Calculated properties

zinc-blende aluminum arsenide in F-43m, No. 216, [001], [110] shear strain component = +4.5% by RS-DDH → calculated minimum direct band gap 2.538 eV; vs measured: unstrained AlAs (F-43m): smallest direct gap 3.13 eV (Gamma-Gamma)